First-principles data

Pb replacing Al (Pb_Al) in gallium aluminum phosphide (Ga3AlP4) (P-43m, #215) (chemically ordered alloy) was studied in r2SCAN (remark: this charge state isn't settled), where its net atomic charge of Pb from Bader analysis, defect charge state +1 equals 0.75 e and its net atomic charge of Pb from Bader analysis, defect charge state -1 equals 0.66 e.
Pb replacing Nb (Pb_Nb) in ferroelectric lithium niobate (R3c, #161) was studied in r2SCAN (remark: this charge state isn't settled), where its net atomic charge of Pb from Bader analysis, defect charge state +3 equals 2.16 e.